Calculated properties

| Compound | Space group | Theory | E_form [eV atom⁻¹] |
|---|---|---|---|
| HfCoGa5 | P4/mmm | r2SCAN | -0.3 |